Computed values

| compound | case | method | remark | ΔΦ (vacuum level shift, no band bending) [eV] |
|---|---|---|---|---|
| clean monoclinic ZrO₂(1̄11) | ordered monolayer of the thiol C4H10S (R-SH → RS* + H*, R = butyl, H* on a surface anion), Γ = 4.51 molecules nm⁻², 2/cell | BEEF-vdW on rev-vdW-DF2 geometries | this kind of calculation missed its lab check; such changes were mostly too negative; protons moved, so the layer isn't quite the equation's product | -1.32 |